DFT results

Compound & Symmetry & Case & experiment & Functional & Remark & Result \\
\hline
bcc W & - & neutral vacancy (VW), 32-site supercell, all Δμ = 0 relative to the elemental phases & W (Im-3m): vacancy formation energy = 4 eV (positron annihilation) & spline MEAM (force field) & - & formation energy E_f 3.21 eV \\
AlGaInN₄Y & #8 & - & - & GGA-PBE & doubtful: it includes the strain energy of another functional's geometry & formation enthalpy -0.63 eV atom⁻¹ \\